DFT results

At the optB88-vdW//rev-vdW-DF2 level, the reaction MoCp(CO)2* → MoCp(CO)* + CO* on Mo(321) (remark: the same calculation in rev-vdW-DF2 missed its lab check; the saddle has no imaginary mode on a rigid slab) shows an activation energy (E<sub>a</sub>) relative to the adsorbed reactant state of 0.20 eV.
According to HSE06 on r²SCAN+rVV10 geometries, wurtzite GaN containing 33.3 at.% yttrium relative to total cations ((0001) film with ε<sub>xx</sub> = ε<sub>yy</sub> = -2% in the film plane, one Ga<sub>32</sub>Y<sub>16</sub>N<sub>48</sub> SQS supercell, all dipoles reversed together via the layered hexagonal structure) has a computed energy gap (at the transition state) of 2.56 eV.
According to ωB97M-V//ωB97X-D3(BJ), the reaction HC<sub>3</sub>N(g) → C<sub>2</sub>H(g) + CN(g) (parent molecule: cyanoacetylene) (remark: not checked against measurements; unsure, as CCSD(T) disagrees) has an energy required to break the bond at T = 0 K of 6.90 eV.
At the DLPNO-CCSD(T)/CBS//B3LYP-D4 plus ωB97M-V/SMD solvation level, the aq. reaction producing SiF(SiH<sub>3</sub>)<sub>3</sub> + H<sub>2</sub> from HF + SiH(SiH<sub>3</sub>)<sub>3</sub> (1 M undissociated species in pure water, implicit solvent only) (remark: checked against only a few measurements; the continuum hydrates HF too weakly) shows a change in Gibbs energy on reaction at 25 °C of -62.2 kJ/mol.